Computed values

## C49 zirconium disilicide, neutral boron interstitial (Bᵢ), Si-rich limit, 30-atom supercell
LDA results
remark: doubtful: it includes the strain energy of another functional's geometry
defect formation energy: 2.37 eV

## 1T-hafnium disulfide [P3̄m1, trigonal], nitrogen dopant on a sulfur site (NS), doped with 8.33% nitrogen and biaxially strained by +3% in the (0001) plane
PBE+D3(BJ) results
cell parameter a: 3.706 Å
cell parameter along the c axis: 5.529 Å
average bond length at the dopant site (3 nearest neighbors): 2.059 Å
volume change per atom: -2.762 %